Relaxed structures from a DFT study of IrCl(CO)3 adsorbed on Ir(111) precovered with 7.8 Si per nm²

They can include metastable forms and reference structures, such as a clean host or a free molecule. Learned potentials proposed many of the starting structures, and made any amorphous part.

A slab (C3ClIr97O3Si8), relaxed in rev-vdW-DF2 with the first 64 atoms held:
112
Lattice="10.9144 0 0 -5.4572 9.4522 0 0 0 30" pbc="T T F"
Ir 1.364 0.788 6
Ir 4.093 0.788 6
Ir 6.822 0.788 6
Ir 9.55 0.788 6
Ir 0 3.151 6
Ir 2.729 3.151 6
Ir 5.457 3.151 6
Ir 8.186 3.151 6
Ir -1.364 5.514 6
Ir 1.364 5.514 6
Ir 4.093 5.514 6
Ir 6.822 5.514 6
Ir -2.729 7.877 6
Ir 0 7.877 6
Ir 2.729 7.877 6
Ir 5.457 7.877 6
Ir 0 0 8.228
Ir 2.729 0 8.228
Ir 5.457 0 8.228
Ir 8.186 0 8.228
Ir -1.364 2.363 8.228
Ir 1.364 2.363 8.228
Ir 4.093 2.363 8.228
Ir 6.822 2.363 8.228
Ir -2.729 4.726 8.228
Ir 0 4.726 8.228
Ir 2.729 4.726 8.228
Ir 5.457 4.726 8.228
Ir -4.093 7.089 8.228
Ir -1.364 7.089 8.228
Ir 1.364 7.089 8.228
Ir 4.093 7.089 8.228
Ir 0 1.575 10.456
Ir 2.729 1.575 10.456
Ir 5.457 1.575 10.456
Ir 8.186 1.575 10.456
Ir -1.364 3.938 10.456
Ir 1.364 3.938 10.456
Ir 4.093 3.938 10.456
Ir 6.822 3.938 10.456
Ir -2.729 6.301 10.456
Ir 0 6.301 10.456
Ir 2.729 6.301 10.456
Ir 5.457 6.301 10.456
Ir -4.093 8.665 10.456
Ir -1.364 8.665 10.456
Ir 1.364 8.665 10.456
Ir 4.093 8.665 10.456
Ir 1.364 0.788 12.684
Ir 4.093 0.788 12.684
Ir 6.822 0.788 12.684
Ir 9.55 0.788 12.684
Ir 0 3.151 12.684
Ir 2.729 3.151 12.684
Ir 5.457 3.151 12.684
Ir 8.186 3.151 12.684
Ir -1.364 5.514 12.684
Ir 1.364 5.514 12.684
Ir 4.093 5.514 12.684
Ir 6.822 5.514 12.684
Ir -2.729 7.877 12.684
Ir 0 7.877 12.684
Ir 2.729 7.877 12.684
Ir 5.457 7.877 12.684
Ir -1.353 2.349 14.899
Ir 4.103 2.346 14.9
Ir 1.386 2.363 14.898
Ir 6.826 2.362 14.87
Ir -0.006 4.729 14.883
Ir 2.725 4.72 14.898
Ir 5.454 4.725 14.882
Ir 8.182 4.718 14.898
Ir -4.083 7.096 14.877
Ir -1.341 7.096 14.913
Ir 1.366 7.113 14.899
Ir 4.096 7.083 14.895
Ir -2.726 9.445 14.9
Ir -0.008 9.44 14.935
Ir 2.716 9.434 14.924
Ir 5.448 9.449 14.902
Ir 0.029 1.576 17.108
Ir 5.506 1.589 17.087
Ir 8.16 1.595 17.138
Ir 1.353 3.948 17.128
Ir 6.819 3.938 17.134
Ir -2.758 6.295 17.141
Ir 0.047 6.281 17.085
Ir 5.497 6.289 17.108
Ir -4.138 8.633 17.085
Ir 2.704 1.604 17.22
Ir -1.324 3.94 17.194
Ir 4.129 3.973 17.168
Ir 2.705 6.31 17.158
Ir 4.122 8.643 17.246
Ir -1.34 8.652 17.326
Ir 1.322 8.684 17.469
Si 4.216 2.373 18.896
Si -3.005 9.447 18.878
Si 8.684 0.321 19.046
Si -1.107 2.42 19.03
Si 2.617 4.703 19.011
Si 8.064 4.665 19.032
Si -1.24 6.701 18.989
Si 4.248 6.885 19.006
C 1.036 8.855 19.367
Ir -0.775 8.775 20.146
O 2.016 9.227 20.186
C 4.831 1.428 20.551
Cl -3.429 9.2 20.951
O 5.318 1.948 21.504
C -0.2 8.287 21.87
O 0.112 7.949 22.925

A slab (C3ClIr97O3Si8), relaxed in rev-vdW-DF2 with the first 64 atoms held:
112
Lattice="10.9144 0 0 -5.4572 9.4522 0 0 0 30" pbc="T T F"
Ir 1.364 0.788 6
Ir 4.093 0.788 6
Ir 6.822 0.788 6
Ir 9.55 0.788 6
Ir 0 3.151 6
Ir 2.729 3.151 6
Ir 5.457 3.151 6
Ir 8.186 3.151 6
Ir -1.364 5.514 6
Ir 1.364 5.514 6
Ir 4.093 5.514 6
Ir 6.822 5.514 6
Ir -2.729 7.877 6
Ir 0 7.877 6
Ir 2.729 7.877 6
Ir 5.457 7.877 6
Ir 0 0 8.228
Ir 2.729 0 8.228
Ir 5.457 0 8.228
Ir 8.186 0 8.228
Ir -1.364 2.363 8.228
Ir 1.364 2.363 8.228
Ir 4.093 2.363 8.228
Ir 6.822 2.363 8.228
Ir -2.729 4.726 8.228
Ir 0 4.726 8.228
Ir 2.729 4.726 8.228
Ir 5.457 4.726 8.228
Ir -4.093 7.089 8.228
Ir -1.364 7.089 8.228
Ir 1.364 7.089 8.228
Ir 4.093 7.089 8.228
Ir 0 1.575 10.456
Ir 2.729 1.575 10.456
Ir 5.457 1.575 10.456
Ir 8.186 1.575 10.456
Ir -1.364 3.938 10.456
Ir 1.364 3.938 10.456
Ir 4.093 3.938 10.456
Ir 6.822 3.938 10.456
Ir -2.729 6.301 10.456
Ir 0 6.301 10.456
Ir 2.729 6.301 10.456
Ir 5.457 6.301 10.456
Ir -4.093 8.665 10.456
Ir -1.364 8.665 10.456
Ir 1.364 8.665 10.456
Ir 4.093 8.665 10.456
Ir 1.364 0.788 12.684
Ir 4.093 0.788 12.684
Ir 6.822 0.788 12.684
Ir 9.55 0.788 12.684
Ir 0 3.151 12.684
Ir 2.729 3.151 12.684
Ir 5.457 3.151 12.684
Ir 8.186 3.151 12.684
Ir -1.364 5.514 12.684
Ir 1.364 5.514 12.684
Ir 4.093 5.514 12.684
Ir 6.822 5.514 12.684
Ir -2.729 7.877 12.684
Ir 0 7.877 12.684
Ir 2.729 7.877 12.684
Ir 5.457 7.877 12.684
Ir -1.349 2.35 14.895
Ir 1.372 2.373 14.905
Ir 4.105 2.351 14.897
Ir 6.83 2.363 14.885
Ir 0.008 4.723 14.902
Ir 2.727 4.715 14.894
Ir 5.455 4.726 14.907
Ir 8.186 4.715 14.891
Ir -4.09 7.092 14.885
Ir -1.349 7.074 14.9
Ir 1.374 7.091 14.889
Ir 4.103 7.078 14.901
Ir -2.731 9.438 14.899
Ir 0.003 9.449 14.89
Ir 2.734 9.44 14.909
Ir 5.449 9.447 14.904
Ir 0.037 1.565 17.129
Ir 5.495 1.562 17.128
Ir 6.821 3.929 17.126
Ir 0.033 6.296 17.138
Ir 2.703 6.3 17.143
Ir 5.51 6.282 17.119
Ir -4.101 8.659 17.133
Ir 1.347 8.662 17.132
Ir 2.708 1.563 17.161
Ir 8.167 1.587 17.159
Ir -1.324 3.929 17.172
Ir 1.349 3.93 17.166
Ir 4.142 3.915 17.186
Ir -2.749 6.293 17.154
Ir -1.328 8.654 17.182
Ir 4.129 8.671 17.244
Si 2.703 4.689 18.938
Si 4.182 6.986 18.906
Si 8.059 0.043 19.001
Si -1.249 2.303 19
Si 4.215 2.256 18.998
Si 8.112 4.669 18.993
Si -1.304 6.999 18.986
Si -2.81 9.396 19.003
Cl 5.612 4.658 20.897
Ir 3.511 5.88 21.04
C 1.882 6.832 21.141
O 0.889 7.37 21.343
C 4.567 7.144 22.128
C 2.942 4.384 22.198
O 5.207 7.904 22.691
O 2.619 3.477 22.814
